formula & symmetry & case & method & remark & result \\
\hline
tetragonal GaRh$_{5}$Sc$_{2}$B$_{2}$ & #127 & point defect $\mathrm{B_{Ga}}^{×}$, periodic cell with 40 atoms & GAM & - & density of states within about 0.4 eV of the Fermi level 0.333 states/eV per atom \\
Zr3As2 & Pnma & (100) surface, 10.5 Å film & LDA & doubtful: it includes the strain energy of another functional's geometry & surface energy 1.8 J/m² \\
(110)-oriented tetragonal IrV$_{8}$ surface & #139 & d$_{slab}$ = 18.8 Å & r2SCAN+SOC & doubtful: it includes the strain energy of another functional's geometry & surface energy 3.0 J/m² \\
monoclinic Al$_{2}$In$_{2}$N$_{3}$P & #6 & point defect $\mathrm{C_{N}}$ (site 1 of 3), 1-in-12 replacement & PBEsol & - & density of states within about 0.4 eV of the Fermi level 0.128 states/eV per atom \\
monoclinic La$_{4}$N$_{2}$SSe$_{2}$ & #12 & - & PET-OMat-S (machine-learned potential) & - & shear modulus (Hill average) 24.45 GPa; Young's modulus (Hill average) 63.47 GPa; Poisson's ratio (Hill average) 0.298; longitudinal speed of sound in a polycrystal 3.835 km/s; transverse speed of sound in a polycrystal 2.057 km/s; elastic Debye temperature 234.8 K \\
Ta3Mo & I4/mmm & (100) surface, 11.5 Å film & PBEsol & - & surface energy 2.7 J/m² \\
(110)-oriented tetragonal Ir$_{8}$Ru surface & #139 & d$_{slab}$ = 5.7 Å & HISS & doubtful: it includes the strain energy of another functional's geometry & surface energy 3.7 J/m² \\
triclinic Bi$_{3}$Ca$_{3}$As$_{2}$PSe$_{2}$S & #1 & - & r2SCAN & - & volume 26 Å³ per atom \\
orthorhombic Mo$_{9}$Ti$_{2}$Hf & #71 & - & HSE06 & - & volume 16 Å³ per atom \\
rhombohedral Ta$_{2}$O$_{3}$ & #148 & - & HSE06 & - & energy of formation -2.5 eV per atom \\
Sc4ZrPd5 & P4/mmm & - & r2SCAN & - & lattice constant a 3.264 Å; lattice constant c 16.91 Å; density 7.403 g/cm³; mean distance to the nearest neighbour 2.852 Å; shortest distance between two atoms 2.843 Å \\
rhombohedral Zr$_{2}$S$_{3}$ & #148 & - & HSE06 & - & density of states within about 0.2 eV of the Fermi level 0.307 states/eV per atom \\
K3H2F & Immm & Se substituting for F, 1 in 5 & PBEsol+SOC & doubtful: the moment doesn't fit the electron count, so bands are partly filled on this k-mesh & net spin moment of the cell 0.678 μB; largest spin moment on one atom 0.242 μB; largest orbital moment on one atom, in size 0.046 μB \\
(100)-oriented orthorhombic calcium hafnium sulfide surface & #62 & d$_{slab}$ = 13.9 Å & PET-MAD-S 1.6+D3(BJ) (machine-learned potential) & - & surface energy 0.9 J/m² \\
(010)-oriented monoclinic NaO$_{2}$Br surface & #14 & d$_{slab}$ = 11.3 Å & r2SCAN+SOC & - & electron affinity 2.2 eV \\
Sb2Te3 & P-3m1 & sheet, 2 layers & LDA & - & ionization potential 5.1 eV \\
orthorhombic AuBa$_{3}$ & #63 & point defect $\mathrm{H_{i}}^{×}$, periodic cell with 24 atoms & r2SCAN+SOC & - & density of states within about 0.4 eV of the Fermi level 1.071 states/eV per atom \\
(10-10)-oriented hexagonal Rh$_{5}$Cr surface & #189 & d$_{slab}$ = 4.0 Å & r2SCAN & - & surface energy 2.5 J/m² \\
(100)-oriented tetragonal ordered HgSe$_{0.4}$Te$_{0.6}$ surface & #119 & d$_{slab}$ = 6.8 Å & PBEsol+D3(BJ) & - & electron affinity 4.1 eV \\
tetragonal AgLa$_{2}$Sr & #99 & point defect $\mathrm{Ba_{Sr}}$, 1-in-8 replacement & HSE06 & - & substitution energy 0.1 eV \\
cubic GaRhRuZr & #216 & - & PET-OMat-S (machine-learned potential) & - & longitudinal speed of sound in a polycrystal 5.600 km/s; transverse speed of sound in a polycrystal 3.036 km/s; elastic Debye temperature 403.0 K \\
(10-10)-oriented hexagonal Sn$_{8}$Co surface & #189 & d$_{slab}$ = 13.9 Å & r2SCAN & - & density of states within about 0.2 eV of the Fermi level 0.547 states/eV per atom \\
hexagonal SnCoHf & #190 & point defect $\mathrm{Sn_{Co}}^{×}$ (10-fold site), 36-atom simulation cell, with respect to the elemental phases & WC & doubtful: it includes the strain energy of another functional's geometry & defect formation energy 1.8 eV \\
CaRh2GaSi & I4mm & (100) surface, 6.2 Å film & r2SCAN & - & surface energy 1.7 J/m² \\
Hf2VS6 & R-3 & sheet, 1 layer & rVV10 & - & cleavage energy 0.4 J/m² \\
tetragonal RhLaMgSi$_{2}$ & #119 & - & PBEsol & - & lowest optical phonon at the zone centre (negative if imaginary) 126.5 cm⁻¹ \\
In2AlF6 & C2/m & (010) surface, 10.8 Å film & PBEsol & - & density of states within about 0.2 eV of the Fermi level 0.061 states/eV per atom \\
Sr3HfV2O9 & P-3m1 & neutral H interstitial, 30-atom cell & r2SCAN+rVV10 & - & density of states within about 0.4 eV of the Fermi level 0.189 states/eV per atom; spin polarisation near the Fermi level 97.49 %; net spin moment of the cell 3 μB; largest spin moment on one atom 0.858 μB \\
(010)-oriented triclinic Mo$_{2}$W$_{2}$Ta$_{3}$ surface & #2 & d$_{slab}$ = 6.0 Å & r2SCAN & doubtful: a label or description may not fit the structure that was computed & work function 4.4 eV \\
tetragonal La$_{8}$SiSb$_{5}$ & #82 & point defect $\mathrm{V_{La}}^{×}$ (3-fold site), periodic cell with 28 atoms & HSE06 & - & density of states within about 0.4 eV of the Fermi level 0.682 states/eV per atom \\
SiO2 & C2 & Sb substituting for Si (site 4 of 4), 12.5% Sb & DD-RSH-CAM & - & calculated gap between filled and empty levels 5.525 eV; net spin moment of the cell 1 μB; largest spin moment on one atom 0.250 μB \\
monoclinic SnGeSi$_{4}$ & #6 & point defect $\mathrm{B_{Si}}$ (site 4 of 8), 1-in-16 replacement & r2SCAN+rVV10 & doubtful & substitution energy 0.8 eV \\